Simulation summary

Calculations on a Co₂PdNi₂(101̄1) slab (space group R3̄m) (4.4 Å thick layer) with r2SCAN yield a specific surface energy of 2.17 J m-2. Calculations on a LiCdPSe₄(100) slab (space group I4̄) (9.3 Å thick layer) with HSE06 yield a specific surface energy of 0.21 J m-2. With r2SCAN, we obtain for an ordered LaGa₀.₅Al₂.₅(010) slab (space group Amm2) (6.6 Å thick layer) a specific surface energy of 1.23 J m-2. With PET-OMat-S (machine-learned potential), we obtain for the (110) surface of Ta5W (space group P4/mmm) (6.9 Å film) a specific surface energy of 2.41 J m-2.